Simulation summary

Formula, System, Functional, Remark, Infrared intensity per cell for polarization perpendicular to the surface [km/mol]
α-cristobalite SiO2(101) with 4.9 single silanols per nm², "band of the rock of CH3 bonded to N (mixed with the antisymmetric N-C stretch of CH3 bonded to N; the 2nd highest in wavenumber of 3 such; one mode per cell) at the reacting site before the step O-Hf(C5H5)(NMe2)(OH)* + H2O → O-Hf(C5H5)(OH)2* + HNMe2 (earlier: HfCp(NMe2)3 binds at O-H and loses NMe2 as HNMe2, then H2O replaces the grafted group's NMe2 with OH, releasing HNMe2), 1.6 nm² cell", r2SCAN+rVV10, not checked against measurements, 3.5